bct tin (I4/mmm) by r2SCAN => density of states within about 0.2 eV of the Fermi level 0.500 states/eV per atom, mean Fermi velocity 16.20 10⁵ m/s, elastic constant C11 58.68 GPa, elastic constant C12 48.97 GPa, elastic constant C13 49.96 GPa, elastic constant C33 45.88 GPa
MgSnSb2 (R3m), on the lattice of MgSnBi2 by r²SCAN+D3(BJ) (remark: doubtful) => density of states within about 0.2 eV of the Fermi level 0.133 states/eV per atom
TiWCN (R3m) by rev-vdW-DF2 => density of states within about 0.2 eV of the Fermi level 0.351 states/eV per atom, mean Fermi velocity 5.969 10⁵ m/s
beryllium (P42/mnm) by r²SCAN+D3(BJ) => density of states within about 0.2 eV of the Fermi level 0.085 states/eV per atom
NbMoN2 (P-6m2), +1% equibiaxial strain in (0001) by r2SCAN => density of states within about 0.2 eV of the Fermi level 0.496 states/eV per atom, mean Fermi velocity 3.709 10⁵ m/s, energy relative to the unstrained cell 4.569 meV/atom, mean in-plane stress, positive in tension 6.658 GPa
La2CoSnO6 (P4/mmm) by PBEsol (remark: doubtful: the k-mesh, or the interpolation on it, may be too coarse) => density of states within about 0.2 eV of the Fermi level 0.163 states/eV per atom, spin polarisation near the Fermi level -13.96 %
GeGa2Te4, sheet by PBEsol (remark: doubtful) => density of states within about 0.2 eV of the Fermi level 0.216 states/eV per atom
KTiSe2 (R3m), -4.5% equibiaxial strain in (0001) by WC => density of states within about 0.2 eV of the Fermi level 0.590 states/eV per atom, mean Fermi velocity 3.234 10⁵ m/s, largest spin moment on one atom 0.000 μB
Al2O2Se (I4/mmm) by PBE => density of states within about 0.2 eV of the Fermi level 0.142 states/eV per atom
VTiCN (R3m) by WC => density of states within about 0.2 eV of the Fermi level 0.427 states/eV per atom, mean Fermi velocity 4.227 10⁵ m/s
ThCr2Si2-type BaRh2As2 (I4/mmm) by LDA => density of states within about 0.2 eV of the Fermi level 0.690 states/eV per atom
Ni2GaAl3 (Pmmm), at 3 GPa by SCAN => density of states within about 0.2 eV of the Fermi level 0.478 states/eV per atom